Crystal  Space group  Theory  Result
BiPd  P6₃/mmc, no. 194  r²SCAN  formation enthalpy -0.30 eV per atom
Fe₂Nb  Fd3̄m, no. 227  r²SCAN  total magnetic moment per atom 1.48 μ_B/atom
Sn₃Mg₂Se₇S  P2₁3, no. 198  r²SCAN+rVV10  density 5.00 g/cm³; E_compound − E_competing phases 51 meV per atom; cohesive energy 3.51 eV per atom
Sn₃TiO₈  P2/c, no. 13  G0W0 from r²SCAN, before the exciton  calculated QP gap Eg (G₀W₀, no e–h interaction) 4.25 eV